Computed values

When VO3 (threefold site) adjacent to Ti and Sr in HfO2 with Δμ(O) = −3 eV is calculated with HSE, the first-electron trap depth is 2.21 eV, the effective correlation energy U is 1.15 eV and the E_binding is 2.80 eV.